DFT results

HfZrTi2O8 in Cm, -2.4% biaxial strain in the (001) plane by DFT-r2SCAN → hole mass (harmonic mean over directions) 1.817 m_e, energy relative to the unstrained cell 11.15 meV/atom, mean in-plane stress, positive in tension -4.911 GPa